a free-standing (111) film of 5 cation layers cut from non-polar orthorhombic (Pbcn) HfO2, indexed on a 4.9 × 5.7 × 5.2 Å cell, with 2 H2O taken up on each face per 48 Å² cell; PBEsol on r2SCAN+rVV10 geometries (remark: not checked against measurements; sensitive to the arrangement of H); magnitude of the difference between its faces' vacuum levels 0.00 eV